Calculated properties

crystal & system & functional & remark & stable charge state at the VBM of Al$_{0.25}$Ga$_{0.75}$N [e] & thermodynamically stable charge state at E$_{F}$ = E$_{CBM}$ in Al$_{0.25}$Ga$_{0.75}$N [e] \\
\hline
Al-on-Si substitution near the SiO$_{2}$/polar Al$_{0.25}$Ga$_{0.75}$N interfaces & 1.3 Å into the amorphous SiO2 from interface 2, the N face, (000-1), of Al0.25Ga0.75N against SiO2, at a site bonded to 1 N + 3 O & HISS & one site in one model; shallow levels aren't counted & 1 & -1 \\
an N vacancy with added 2 H near the interface of Al2O3 on Al0.25Ga0.75N(0001) & 1.5 Å into the Al0.25Ga0.75N from interface 1, the Ga face, (0001), of Al0.25Ga0.75N against Al2O3 & HSE06 hybrid DFT & one site in one model; shallow levels aren't counted; the passivant doesn't stay bonded at the defect; the defect moves or rebonds away from this site; its depth differs with its charge & 5 & -1 \\
a Ga dangling bond (backed by three N) with added F near the interface of Si3N4 on the polar faces of Al0.25Ga0.75N & 0.6 Å into the Al0.25Ga0.75N from interface 1, the metal face, (0001), of Al0.25Ga0.75N against Si3N4 & TASK & one site in one model; shallow levels aren't counted; a lower structure may be missing; the passivant also bonds to other atoms; the carrier is trapped on other atoms nearby & 1 & 0.00 \\